Compound  Symmetry  System  Method  Remark  Result
wurtzite GaN  -  Cd<sub>Ga</sub>–Sc<sub>Ga</sub>, q = -1  r²SCAN  such values missed their lab check, which had only other elements  defect-induced change in the 2p binding energy of one gallium atom 2.8 Å from the center of the defect (initial-state model, relative to the perfect crystal) -0.53 eV; defect-induced change in the 2p binding energy of one gallium atom 3.6 Å from the center of the defect (initial-state model, relative to the perfect crystal) -0.48 eV; defect-induced change in the 2p binding energy of one gallium atom 4.0 Å from the center of the defect (initial-state model, relative to the perfect crystal) -0.27 eV; defect-induced change in the 2p binding energy of one gallium atom 4.1 Å from the center of the defect (initial-state model, relative to the perfect crystal) -0.46 eV; initial-state Ga 2p ΔBE referenced to the defect-free host (1 atom, distance to defect center 4.6 Å, algebraic minimum over 2 nonequivalent sites at that distance) -0.44 eV; initial-state Ga 2p core-level binding energy shift relative to the pristine crystal, averaged over 2 atoms at 4.6 Å from the defect center (higher value of 2 inequivalent site types at that distance) -0.25 eV
beta-Ga2O3  C2/m  Al on Ga's site next to Ti on Ga's site, charge +1, on the Ga site with 6 O at 1.94 to 2.07 Å  r²SCAN  such values missed their lab check, which had only other elements  defect-induced change in the 2p binding energy of one gallium atom 4.6 Å from the center of the defect (initial-state model, relative to the perfect crystal) 0.51 eV